DFT results

CrBeSi (No. 43) (no spin) was studied in r2SCAN, where its density equals 4.65 g/cm³, its cohesive energy equals 3.99 eV/atom and its states at Fermi level equals 0.44 per eV per atom.